Calculations on a 4-layer stack of H-MoTe2 in AbA CaC AcA CbC stacking (sites labeled bottom to top, uppercase for anions and lowercase for cations) with rev-vdW-DF2 (remark: not checked against measurements) yield a lattice constant (fixed at the lone layer's) of 3.523 Å, an interlayer binding energy (per interface) of 23.19 meV/Å², an electrostatic potential step (vacuum above minus below) of 0.0 mV and an out-of-plane 2D polarization (positive upward) of 0.000 pC/m. With r2SCAN+rVV10, we obtain for a 5-layer stack of WS2 in AbA BaB AcA CbC BcB stacking (sites lettered from the bottom, anions in capitals) a lattice constant (fixed at the lone layer's) of 3.173 Å. Calculations on a bilayer of α-In2Se3-type In2S3 (fourfold side down) on α-In2Se3-type In2S3 (fourfold side up) sliding from AcBbA BaAcB to AcBbA CbBaC stacking (sites labeled bottom to top, uppercase for anions and lowercase for cations) with rev-vdW-DF2 (remark: not checked against measurements; a layer's own planes slip at some shifts, so it may keep its form only by symmetry) yield a lattice constant (fixed at the lone layer's) of 3.891 Å. Calculations on a 4-layer stack of InSe in AbbA BccB CaaC AccA stacking (sites labeled bottom to top, uppercase for anions and lowercase for cations) with rev-vdW-DF2 (remark: not checked against measurements) yield a lattice constant (fixed at the lone layer's) of 4.035 Å, an interlayer binding energy (per interface) of 15.75 meV/Å², an electrostatic potential step (vacuum above minus below) of -14.5 mV and an out-of-plane 2D polarization (positive upward) of -0.128 pC/m. With optB86b-vdW, we obtain for a 5-layer stack of WSe2 in AbA BcB CaC AcA BaB stacking (sites labeled bottom to top, uppercase for anions and lowercase for cations) (remark: not checked against measurements) a lattice constant (fixed at the lone layer's) of 3.297 Å, an interlayer binding energy (per interface) of 24.99 meV/Å², an electrostatic potential step (vacuum above minus below) of -50.9 mV and an out-of-plane 2D polarization (positive upward) of -0.451 pC/m. With rev-vdW-DF2, we obtain for a 5-layer stack of GaS in AbbA BccB AbbA BccB AbbA stacking (sites lettered from the bottom, anions in capitals) (remark: not checked against measurements) a lattice constant (fixed at the lone layer's) of 3.600 Å, an interlayer binding energy (per interface) of 15.91 meV/Å², an electrostatic potential step (vacuum above minus below) of 0.0 mV and an out-of-plane 2D polarization (positive upward) of 0.000 pC/m. Calculations on an antiparallel (AP) bilayer with SnSe2 above ZrSe2 in the sliding transition from initial AbC AcB to final AbC BaC stacking (anion positions in capital letters, lowest plane first, strained to remove the lattice mismatch) with rev-vdW-DF2 (remark: not checked against measurements) yield a lattice constant of 3.803 Å, a change in the electrostatic potential step (vacuum above minus below) of -134.1 mV and a switchable 2D polarization (half the magnitude of the change in the vertical dipole per area) of 0.594 pC/m. With DFT-LDA, we obtain for a 3-layer stack of BN in Ab Bc Cb stacking (sites labeled bottom to top, uppercase for anions and lowercase for cations) (remark: not checked against measurements) a lattice constant (fixed at the lone layer's) of 2.489 Å, an electrostatic potential step (vacuum above minus below) of 149.9 mV and an out-of-plane 2D polarization (positive upward) of 1.327 pC/m. Calculations on the PtS2-on-GaS bilayer (parallel, AbbA BcA → AbbA CaB sliding) (anion positions in capital letters, lowest plane first, strained to remove the lattice mismatch) with optB86b-vdW (remark: not checked against measurements) yield a lattice constant of 3.567 Å, a change in the electrostatic potential step (vacuum above minus below) of 123.1 mV and a switchable 2D polarization (half the magnitude of the change in the vertical dipole per area) of 0.545 pC/m. With r2SCAN+rVV10, we obtain for a 3-layer stack of α-In2Se3 (fourfold side down) in AbBcA BcCaB CaAbC stacking (sites labeled bottom to top, uppercase for anions and lowercase for cations) a lattice constant (fixed at the lone layer's) of 4.028 Å. Calculations on a parallel bilayer of MoSe2 sliding from AbA BcB to AbA CaC stacking (at +2% biaxial strain, sites lettered from the bottom, anions in capitals) with r2SCAN+rVV10 (remark: not checked against measurements) yield a lattice constant (fixed at the lone layer's with this strain) of 3.368 Å, a change in the electrostatic potential step (vacuum above minus below) of 109.6 mV, a switchable 2D polarization (half the magnitude of the change in the vertical dipole per area) of 0.485 pC/m, an interlayer binding energy of 20.85 meV/Å², a sliding barrier of 16.60 meV per unit cell and a sliding barrier per area of 1.689 meV/Å². With r2SCAN+rVV10, we obtain for 5-layer MoS2 with AbA BaB AcA BaB AbA stacking (sites labeled bottom to top, uppercase for anions and lowercase for cations) a lattice constant (fixed at the lone layer's) of 3.171 Å. With rev-vdW-DF2, we obtain for an antiparallel bilayer of HfSe2 sliding from AbC AcB to AbC BaC stacking (under a vertical pressure of 1 GPa, sites lettered from the bottom, anions in capitals) (remark: not checked against measurements) a lattice constant (fixed at the lone layer's) of 3.734 Å, a change in the electrostatic potential step (vacuum above minus below) of -183.5 mV, a switchable 2D polarization (half the magnitude of the change in the vertical dipole per area) of 0.812 pC/m, a 2D elastic constant C11 of one layer of 72.4 N/m and a 2D elastic constant C12 of one layer of 13.2 N/m. With rev-vdW-DF2, we obtain for a bilayer of WSSe (Se-W-S from the bottom) on MoSSe (Se-Mo-S from the bottom) sliding from AbA BaB to AbA CbC stacking (anion positions in capital letters, lowest plane first, strained to remove the lattice mismatch) (remark: not checked against measurements) a lattice constant of 3.231 Å, a change in the electrostatic potential step (vacuum above minus below) of 18.3 mV and a switchable 2D polarization (half the magnitude of the change in the vertical dipole per area) of 0.081 pC/m. With DFT-LDA, we obtain for a Ga2Se3 monolayer in the α-In2Se3 structural family (subjected to -2% biaxial strain, after structural optimization of a polar input geometry, tetracoordinate metal beneath hexacoordinate metal) (remark: not checked against measurements) a lattice constant of 3.661 Å, a thickness between its outer atomic planes of 6.33 Å, a height of the middle anion above the metals' mean of 0.366 Å, an out-of-plane 2D polarization (positive upward) of -11.03 pC/m, an electrostatic potential step (vacuum above minus below) of -1.246 V and a mean in-plane 2D stress (positive if tensile) of -2.93 N/m. Calculations on a stack of MoSe2, WSe2 and WSe2 (bottom to top) in AbA BcB CbC stacking (anion positions in capital letters, lowest plane first, strained to remove the lattice mismatch) with r2SCAN+rVV10 (remark: not checked against measurements) yield a lattice constant of 3.303 Å, a biaxial strain of the MoSe2 layer of 0.02 %, a biaxial strain of the WSe2 layer of -0.01 %, an interlayer binding energy (per interface) of 21.88 meV/Å², an electrostatic potential step (vacuum above minus below) of -12.7 mV and an out-of-plane 2D polarization (positive upward) of -0.112 pC/m. With r2SCAN+rVV10, we obtain for a bilayer of H-MoSTe (Te-Mo-S from the bottom) on WSe2 sliding from AbA BaB to AbA CbC stacking (anion positions in capital letters, lowest plane first, strained to remove the lattice mismatch) (remark: not checked against measurements) a lattice constant of 3.325 Å, a biaxial strain of the WSe2 layer of 0.66 %, a biaxial strain of the H-MoSTe (Te-Mo-S from the bottom) layer of -0.74 %, a magnitude of the electrostatic potential step across a lone H-MoSTe layer on this lattice of 1.536 V, a change in the electrostatic potential step (vacuum above minus below) of 26.1 mV and a switchable 2D polarization (half the magnitude of the change in the vertical dipole per area) of 0.116 pC/m. Calculations on a bilayer of WSSe (S-W-Se from the bottom) on WSSe (Se-W-S from the bottom) sliding from AbA BcB to AbA CaC stacking (sites lettered from the bottom, anions in capitals) with r2SCAN+rVV10 (remark: not checked against measurements) yield a lattice constant (fixed at the lone layer's) of 3.237 Å, a magnitude of the electrostatic potential step across a lone WSSe layer on this lattice of 0.716 V, a change in the electrostatic potential step (vacuum above minus below) of 126.5 mV, a switchable 2D polarization (half the magnitude of the change in the vertical dipole per area) of 0.560 pC/m, an interlayer binding energy of 21.63 meV/Å² and a sliding barrier of 15.25 meV per unit cell. With DFT-LDA, we obtain for an antiparallel SnS2 bilayer undergoing an interlayer translation from the AbC AcB to the AbC BaC registry (vertical pressure P_z = 4 GPa, site labels in bottom-up order, uppercase anions) (remark: not checked against measurements) a lattice constant (fixed at the lone layer's) of 3.619 Å, a change in the electrostatic potential step (vacuum above minus below) of -148.9 mV, a switchable 2D polarization (half the magnitude of the change in the vertical dipole per area) of 0.659 pC/m, a sliding barrier of 63.14 meV per unit cell, a sliding barrier per area of 5.566 meV/Å² and a peak interlayer shear stress of 1322 MPa. Calculations on a parallel bilayer of PtS2 on H-MoTe2 sliding from AbA BcA to AbA CaB stacking (anion positions in capital letters, lowest plane first, strained to remove the lattice mismatch) with optB86b-vdW (remark: not checked against measurements) yield a lattice constant of 3.531 Å, a change in the electrostatic potential step (vacuum above minus below) of 199.8 mV and a switchable 2D polarization (half the magnitude of the change in the vertical dipole per area) of 0.885 pC/m. With DFT-LDA, we obtain for an antiparallel bilayer of GaSe-type AlS on H-MoTe2 sliding from AbA BaaB to AbA CbbC stacking (anion positions in capital letters, lowest plane first, strained to remove the lattice mismatch) (remark: not checked against measurements) a lattice constant of 3.489 Å, a change in the electrostatic potential step (vacuum above minus below) of 48.7 mV, a switchable 2D polarization (half the magnitude of the change in the vertical dipole per area) of 0.215 pC/m, a sliding barrier (out of AbA BaaB stacking) of 25.44 meV per unit cell, a sliding barrier per area (out of AbA BaaB stacking) of 2.414 meV/Å² and a sliding barrier (out of AbA CbbC stacking) of 4.19 meV per unit cell. With rev-vdW-DF2, we obtain for an antiparallel SnSe2 bilayer undergoing an interlayer translation from the AbC AcB to the AbC BaC registry (vertical pressure P_z = 2 GPa, site labels in bottom-up order, uppercase anions) (remark: not checked against measurements) a lattice constant (fixed at the lone layer's) of 3.838 Å, a change in the electrostatic potential step (vacuum above minus below) of -90.2 mV, a switchable 2D polarization (half the magnitude of the change in the vertical dipole per area) of 0.399 pC/m, a 2D elastic constant C11 of one layer of 62.0 N/m and a 2D elastic constant C12 of one layer of 14.7 N/m. With optB86b-vdW, we obtain for single-layer MoS2 on CaC sites between a lower WS2 layer on AbA sites and an upper WS2 layer on AcA sites (anion positions in capital letters, lowest plane first, strained to remove the lattice mismatch) (remark: not checked against measurements) a lattice constant of 3.166 Å, an interlayer binding energy (per interface) of 25.21 meV/Å², an electrostatic potential step (vacuum above minus below) of 57.0 mV and an out-of-plane 2D polarization (positive upward) of 0.505 pC/m. With r2SCAN+rVV10, we obtain for a CuInP2S6-type monolayer of CuInP2S6 (at +2% biaxial strain, relaxed from a polar start, dipole pointing up) (remark: not checked against measurements) a lattice constant of 6.208 Å, a thickness between its outer atomic planes of 3.33 Å, an out-of-plane 2D polarization (positive upward) of 4.380 pC/m, an electrostatic potential step (vacuum above minus below) of 0.495 V and a mean in-plane 2D stress (positive if tensile) of 1.76 N/m.